Simulation summary

Compound, Functional, Remark, Result
the reaction Mo((CH3)3CN)2Cl2* + AlH3* → Mo((CH3)3CN)2Cl* + AlH3Cl* on Mo(110), rev-vdW-DF2, "a lower path, on which other bonds change too, may exist; the barrier may be far too high, as the path may not begin at the reactant's lowest pose", "length of the breaking Mo-Cl bond in the transition state 3.09 angstrom; length of the forming Cl-Al bond in the transition state 2.62 angstrom; magnitude of the imaginary vibrational wavenumber at the saddle point, slab kept rigid 105 cm^-1; net Bader charge on the adsorbate in the activated complex -2.10 e; ΔE_ZPE‡ for the forward reaction -0.02 eV"
conversion of Mo(NH)Cl2* and H* to Mo(NH)Cl* and HCl* on the mixed Mo–N termination of β-Mo2N(001), rev-vdW-DF2, "the saddle is only one stage's, and another may be higher; DFT didn't follow the whole path", "length of the breaking Mo-Cl bond in the transition state 3.17 angstrom; length of the forming Cl-H bond in the transition state 1.32 angstrom; magnitude of the imaginary vibrational wavenumber at the saddle point, slab kept rigid 63 cm^-1; net Bader charge on the adsorbate in the activated complex -0.66 e; ΔE_ZPE‡ for the forward reaction 0.06 eV"